Calculated properties

SiH2I2 + PH3 → PH2SiH2I + HI protolysis transition state in the gas phase, singlet path by ωB97X-D3(BJ) => imaginary frequency magnitude 857 cm-1, length of the additional I-P bond between the two reactants 3.22 angstrom, Mayer bond order for the additional inter-reactant I-P bond 0.22, total Hirshfeld charge of the reactant 1 fragment -0.27 e
methylated silica glass (SiCOH) with three Si atoms per methyl group (simulation cell Si30C10O55H30), reaction Si-O + HBr → Si-Br + H-O of one molecule with one Si-O bond, at one 1.62 Å bond picked as typical, with the attacked Si bonded to 4 O, and the leaving O to 2 Si at an angle of 137° to the bond, with the molecule beside it, before it reacts by r2SCAN+rVV10 (remark: the glass is a bond-switching model) => r(Si_attacked–O_leaving) 1.62 angstrom, separation between the Si under attack and the incoming molecule's Br 3.77 angstrom, distance between the attacking molecule's bromine and the transferring hydrogen 1.44 angstrom, O···H distance (leaving atom to transferred atom) 2.55 angstrom
gas-phase dissociation Y(NHMe)3⁺ → Y(NHMe)2 + NHMe⁺ (rearranged) by ωB97M-V//ωB97X-D3(BJ) (remark: not checked against measurements) => fragmentation energy at 0 K 2.48 eV
adsorbed cyclo[CH(SiCl2)CHCHCHCH] on TiSi2(131) in the C54 structure with Si/Ti termination (lattice axes ordered a < b < c) by optB88-vdW//rev-vdW-DF2 (remark: the same calculation in rev-vdW-DF2 missed its lab check; some starts fell apart, so it may be short-lived) => formation energy referenced to gas-phase HCl, SiH4, CH4 and H2 1.47 eV